crystal, case, theory, remark, ΔE_inc (negative if favourable) [eV]
bare InP(110), "reaction Te (adatom) + P (top layer) → Te (top layer) + P (adatom) (incorporation of an adatom), 1.47 nm² slab cell", r²SCAN+rVV10, not checked against measurements, 0.15